NbSiC2(11-20) slab in #186, 4.8 Å thick film by GGA-PBE → mean distance to the nearest neighbour 1.884 Å, distance between the film's outermost nuclei 3.325 Å, shortest distance between two atoms 1.798 Å
SiSeS, sheet by GGA-PBE → mean distance to the nearest neighbour 2.199 Å, height between the outermost atoms 3.240 Å, lattice constant a 6.119 Å, lattice constant b 8.297 Å, mean distance from S to its 2 nearest neighbours 2.158 Å, mean distance from Se to its 2 nearest neighbours 2.298 Å
InSb, (110) film, about 9 Å thick, with N for the outermost Sb by GGA-PBE → mean distance to the nearest neighbour 2.408 Å, height between the outermost atoms 5.450 Å, distance from a replaced site to the nearest atom of the rest of the film 2.128 Å
NiZnSn2(10-10) slab in #164, 14.4 Å thick film by GGA-PBEsol → mean distance to the nearest neighbour 2.533 Å, distance between the film's outermost nuclei 12.99 Å, shortest distance between two atoms 2.479 Å
In2PAs in Pmn21, (100) surface, 6.4 Å film by GGA-PBE → mean distance to the nearest neighbour 2.587 Å, distance between the film's outermost nuclei 4.886 Å, shortest distance between two atoms 2.544 Å
GeSiO4(100) slab in #31, 4.1 Å thick film by LDA → mean distance to the nearest neighbour 1.678 Å, distance between the film's outermost nuclei 4.700 Å, shortest distance between two atoms 1.520 Å
In3NAs2 in Imm2, (100) surface, 4.0 Å film by GGA-PBEsol → mean distance to the nearest neighbour 2.248 Å, distance between the film's outermost nuclei 3.156 Å, shortest distance between two atoms 2.065 Å
CoCu in P2/m, (001) surface, 18.2 Å film by GGA-PBEsol → mean distance to the nearest neighbour 2.411 Å, distance between the film's outermost nuclei 16.32 Å, shortest distance between two atoms 2.363 Å
In3PAs2 in P3m1, (11-20) surface, 8.6 Å film by GGA-PBE → mean distance to the nearest neighbour 2.604 Å, distance between the film's outermost nuclei 7.146 Å, shortest distance between two atoms 2.544 Å
MgHgZn2S4(11-20) slab in #156, 3.9 Å thick film by GGA-PBEsol → mean distance to the nearest neighbour 2.303 Å, distance between the film's outermost nuclei 2.542 Å, shortest distance between two atoms 2.242 Å
Ge2Sc2SeTe4(010) slab in #8, 5.8 Å thick film by r²SCAN → mean distance to the nearest neighbour 2.695 Å, distance between the film's outermost nuclei 3.666 Å, shortest distance between two atoms 2.552 Å
tetragonal strontium hafnate(100) slab in #140, 8.6 Å thick film by GGA-PBEsol → mean distance to the nearest neighbour 2.098 Å, distance between the film's outermost nuclei 7.601 Å, shortest distance between two atoms 1.916 Å
TaGeSi in P3212, (0001) surface, 11.2 Å film by GGA-PBE → mean distance to the nearest neighbour 2.600 Å, distance between the film's outermost nuclei 9.427 Å, shortest distance between two atoms 2.533 Å
L12 Fe3Pt in Pm-3m, (111) surface, 6.4 Å film by GGA-PBEsol → mean distance to the nearest neighbour 2.574 Å, distance between the film's outermost nuclei 4.293 Å, shortest distance between two atoms 2.557 Å
Ti3CoPd2Ge3(110) slab in #38, 5.3 Å thick film by GGA-PBE → mean distance to the nearest neighbour 2.448 Å, distance between the film's outermost nuclei 4.979 Å, shortest distance between two atoms 2.305 Å
NaCl-type ytterbium monosulfide(001) slab, 8.5 Å thick film by r²SCAN (remark: doubtful) → mean distance to the nearest neighbour 2.742 Å, shortest distance between two atoms 2.703 Å